crystal, symmetry, system, method, remark, result
MgCN2, P63/mmc, +1.5% shear strain between [1-100] and [11-20], PET-MAD-S 1.6 (machine-learned potential), -, ΔE vs. the undeformed cell 0.394 meV/atom; tangential stress 0.791 GPa
27R-SiC, R3m, +1.6% biaxial strain in the (0001) plane, PBEsol, -, ΔE vs. the undeformed cell 9.522 meV/atom; ⟨σ∥⟩ (tension positive) 8.946 GPa
Sn2As2Te5, P-3m1, +2% biaxial strain in the (0001) plane, r²SCAN+rVV10, -, ΔE vs. the undeformed cell 5.776 meV/atom; ⟨σ∥⟩ (tension positive) 1.525 GPa
NaAg2InCl6, R3, -3% biaxial strain in the (0001) plane, PBEsol, -, ΔE vs. the undeformed cell 6.061 meV/atom; ⟨σ∥⟩ (tension positive) -1.326 GPa
Si, C2/m, +3% biaxial strain in the (001) plane, PBEsol, -, ΔE vs. the undeformed cell 17.45 meV/atom; ⟨σ∥⟩ (tension positive) 4.339 GPa
InBN2, P-4m2, -1.5% biaxial strain in the (110) plane, PBEsol, -, ΔE vs. the undeformed cell 5.314 meV/atom; ⟨σ∥⟩ (tension positive) -5.659 GPa
rock-salt CaO, Fm-3m, -1.6% biaxial strain in the (111) plane, rigid-ion Morse (force field), -, ΔE vs. the undeformed cell 4.093 meV/atom; ⟨σ∥⟩ (tension positive) -3.068 GPa
CdZn2In2O6, R3m, -3% biaxial strain in the (11-20) plane, HSE06, doubtful: two programs disagree under PBEsol, ΔE vs. the undeformed cell 13.50 meV/atom
SrMn2Sb2, P-3m1, +2% biaxial strain in the (0001) plane, SevenNet-l3i5 (machine-learned potential), not the ground state; doubtful: it relaxed to a cell whose proportions differ from the given one's by over 8%, ΔE vs. the undeformed cell 3.820 meV/atom; ⟨σ∥⟩ (tension positive) 1.075 GPa
MgBe2SeS2, Cc, -2.4% uniaxial strain along [001], r²SCAN+D4, -, ΔE vs. the undeformed cell 3.392 meV/atom; uniaxial tensile stress (negative in compression) -2.495 GPa
BeZnS2, P-4m2, +1.5% uniaxial strain along [001], optB88-vdW, -, ΔE vs. the undeformed cell 0.987 meV/atom; uniaxial tensile stress (negative in compression) 1.312 GPa
half-Heusler MgPtSb, F-43m, -1% biaxial strain in the (110) plane, PET-OMat-S (machine-learned potential), -, ΔE vs. the undeformed cell 1.450 meV/atom; ⟨σ∥⟩ (tension positive) -1.142 GPa
MgTl2SiTe4, I-42m, +3% uniaxial strain along [100], PET-OMat-S (machine-learned potential), -, ΔE vs. the undeformed cell 1.853 meV/atom; uniaxial tensile stress (negative in compression) 0.557 GPa
GeSi5C2, Pmm2, +1.2% uniaxial strain along [100], r2SCAN, -, ΔE vs. the undeformed cell 1.525 meV/atom; uniaxial tensile stress (negative in compression) 2.744 GPa
Al4P3As, P-4m2, -1% biaxial strain in the (001) plane, r2SCAN, -, ΔE vs. the undeformed cell 1.822 meV/atom; ⟨σ∥⟩ (tension positive) -1.394 GPa
zinc-blende ZnS, -, "-3% uniaxial strain along [001], other dimensions held", PET-OMat-S (machine-learned potential), -, ΔE vs. the undeformed cell 5.517 meV/atom; uniaxial tensile stress (negative in compression) -2.998 GPa
GeSi3, P-4m2, +0.8% uniaxial strain along [100], Tersoff (force field), -, ΔE vs. the undeformed cell 0.582 meV/atom; uniaxial tensile stress (negative in compression) 1.139 GPa
Mg2SeTe, R-3m, -0.5% uniaxial strain along [1-100], PET-OMat-S (machine-learned potential), -, ΔE vs. the undeformed cell 0.171 meV/atom; uniaxial tensile stress (negative in compression) -0.450 GPa
BaSr2ZnSi2O8, P-3m1, -1.5% biaxial strain in the (11-20) plane, rigid-ion Morse (force field), -, ΔE vs. the undeformed cell 3.909 meV/atom; ⟨σ∥⟩ (tension positive) -3.224 GPa
TaNbBi2, Pmm2, "+2% biaxial strain in the (010) plane, other dimensions held", PBEsol, -, ΔE vs. the undeformed cell 13.66 meV/atom; ⟨σ∥⟩ (tension positive) 4.571 GPa
InAlN2, P3m1, -1.6% uniaxial strain along [1-100], PBEsol, -, ΔE vs. the undeformed cell 2.201 meV/atom; uniaxial tensile stress (negative in compression) -3.286 GPa
Cs2SrF4, I4/mmm, +1% biaxial strain in the (001) plane, PBEsol, -, ΔE vs. the undeformed cell 0.995 meV/atom; ⟨σ∥⟩ (tension positive) 0.664 GPa
chalcopyrite CuGaSe2, -, -1.6% uniaxial strain along [100], PBEsol, -, ΔE vs. the undeformed cell 0.906 meV/atom; uniaxial tensile stress (negative in compression) -0.831 GPa
CdZnGeSe4, I-4, +2.4% uniaxial strain along [100], r2SCAN, -, ΔE vs. the undeformed cell 1.396 meV/atom; uniaxial tensile stress (negative in compression) 0.752 GPa
Lu2C3N6, R32, +2.25% biaxial strain in the (10-10) plane, r2SCAN, -, ΔE vs. the undeformed cell 8.686 meV/atom; ⟨σ∥⟩ (tension positive) 4.185 GPa
TiSiO4, F-43m, -1.5% biaxial strain in the (001) plane, MACE-MPA-0 (machine-learned potential), -, ΔE vs. the undeformed cell 2.424 meV/atom; ⟨σ∥⟩ (tension positive) -1.235 GPa
MgCdZn2S4, R3m, -2.4% uniaxial strain along [11-20], SevenNet-l3i5 (machine-learned potential), -, ΔE vs. the undeformed cell 2.495 meV/atom; uniaxial tensile stress (negative in compression) -1.496 GPa
Ag2HgGeS4, I-42m, -1% biaxial strain in the (001) plane, r2SCAN, -, ΔE vs. the undeformed cell 0.780 meV/atom; ⟨σ∥⟩ (tension positive) -0.545 GPa
HgMoO4, C2/c, +0.8% uniaxial strain along [100], r2SCAN, -, ΔE vs. the undeformed cell 0.401 meV/atom; uniaxial tensile stress (negative in compression) 1.187 GPa
BaLaS2F, P4/nmm, -0.5% biaxial strain in the (100) plane, r2SCAN, -, ΔE vs. the undeformed cell 0.413 meV/atom; ⟨σ∥⟩ (tension positive) -0.500 GPa
InNiF6, R-3, +3% uniaxial strain along [0001], PBEsol, doubtful, ΔE vs. the undeformed cell 2.195 meV/atom; uniaxial tensile stress (negative in compression) 1.921 GPa
Bi3S3O2, I4/mmm, "+3% uniaxial strain along [100], other dimensions held", r²SCAN+D3(BJ), -, ΔE vs. the undeformed cell 8.292 meV/atom; uniaxial tensile stress (negative in compression) 4.194 GPa